Computed values

The (11-20) face of MgPb (space group #166) (thickness t = 8.9 Å) was studied in WC, where its density of states at the Fermi level equals 0.532 states/eV per atom. fcc Ag was studied in DFT (LDA), where its density of states at the Fermi level equals 0.264 states/eV per atom and its mean Fermi velocity equals 14.22 10⁵ m/s. The (001) face of NiCr₂Te₄ (space group #12) (thickness t = 11.9 Å) was studied in DFT-PBE, where its density of states at the Fermi level equals 0.902 states/eV per atom, its spin polarisation near the Fermi level equals 15.54 % and its largest spin moment on one atom equals 3.062 μB. Within PBE+D3(BJ), a 2D sheet of TiPS₃ (space group #148) (1-layer slab) (remark: doubtful) is found to have a density of states at the Fermi level of 0.586 states/eV per atom, a spin polarisation near the Fermi level of 23.63 % and a largest spin moment on one atom of 0.518 μB.